Calculated properties

Crystal, Symmetry, System, Functional, Remark, Result
CaAg2GeS4 (100), I222, 13.5 Å thin film, rev-vdW-DF2, -, calculated smallest direct gap 0.943 eV
NiRe2O8, P-3m1, "2D sheet, 1-layer-thick film", rVV10, -, ionisation energy 7.82 eV
B2 TiRu, Pm-3m, "Hf substituting for Ru, 1 in 16", PBEsol, -, substitutional energy 2.64 eV
MgScPd4Sn2, R-3m, "neutral Mg vacancy, 32-atom cell, from the pure elements", HSE06, doubtful: it includes the strain energy of another functional's geometry, defect formation energy 2.14 eV
HfZr2PdNiCuAl3, Pm, -, PET-OMat-S (machine-learned potential), -, S-wave velocity of the polycrystalline material 2.683 km/s; Debye temperature ΘD from the average sound velocity 349.1 K
Sr2PdCuAs2, P-6m2, "neutral Cu-on-Pd antisite, 24-atom cell", WC, -, DOS near EF (about ±0.4 eV) 0.200 states/eV per atom
CoCu2, Fm-3m, -, MACE-MPA-0 (machine-learned potential), -, longitudinal sound velocity vl (polycrystalline) 3.644 km/s; S-wave velocity of the polycrystalline material 0.763 km/s; Debye temperature ΘD from the average sound velocity 106.2 K
Ag2In2GaSn3, C222, -, r2SCAN, -, formation enthalpy 0.16 eV atom⁻¹
4H-PbI2, P63mc, "2D sheet, 4 monolayers", HSE06@PBE, -, CBM depth below vacuum 3.68 eV
LaRuIn4, Pmma, -, PET-OMat-S (machine-learned potential), -, K0 70 GPa
CdSn4Te5 (110), I4/mmm, 9.4 Å thin film, r2SCAN, -, E_surf 0.23 J/m2
ScGe3 (001), Cmcm, 7.6 Å thin film, PBEsol, -, DOS near EF (about ±0.2 eV) 0.500 states/eV per atom
Zr3NbFe4P4, Pm, -, HSE06, -, mean atomic volume 13.3 Å^3/atom
CuAl2-type Ta2Ni, I4/mcm, "silver incorporated on the nickel sublattice, 1 of 8 replaced", PBEsol, -, substitutional energy 2.30 eV
HfFe4Pt, F-43m, "Ta substituting for Hf, 1 in 4", PET-OMat-S (machine-learned potential), -, substitutional energy 0.49 eV
Hf4ZrTiN2, C2/m, -, r2SCAN, -, DOS near EF (about ±0.4 eV) 0.544 states/eV per atom; formation energy referenced to the Immm phases of Hf2TiN and Hf2ZrN 19.33 meV atom⁻¹
MnFe3Si4, R3, "molybdenum incorporated on the iron sublattice, 1 of 12 replaced", HISS, -, DOS near EF (about ±0.4 eV) 0.159 states/eV per atom; spin polarisation of the electronic states near the Fermi level 15.72 %; net spin magnetic moment per cell 29.96 μB; largest single-site spin moment (m_max) 3.167 μB
Y3Cu4Zn2 (110), C2/m, 3.9 Å thin film, HISS, doubtful: it includes the strain energy of another functional's geometry, E_surf 1.34 J/m2
Cs2PbTe2, C2/c, "phosphorus incorporated on the tellurium sublattice, 1 of 12 replaced", r2SCAN+rVV10, -, net spin magnetic moment per cell 1 μB; largest single-site spin moment (m_max) 0.212 μB
Cd3O2Cl2, P21/c, "(001) surface, 6.0 Å film", PBEsol, -, E_surf 0.51 J/m2
Pt3TeS2Se3, Cm, -, r2SCAN+D3(BJ), -, mean atomic volume 21.0 Å^3/atom
PtAu2, I4/mmm, "neutral platinum vacancy, supercell size: 27 atoms", r2SCAN, -, DOS near EF (about ±0.4 eV) 0.458 states/eV per atom
KAuCl2 (100), C2/m, 4.1 Å thin film, WC, -, CBM depth below vacuum 2.22 eV
pyrite-type SiN2, -, "magnesium incorporated on the silicon sublattice, 1 of 16 replaced", LDA, doubtful: it includes the strain energy of another functional's geometry, substitutional energy 4.98 eV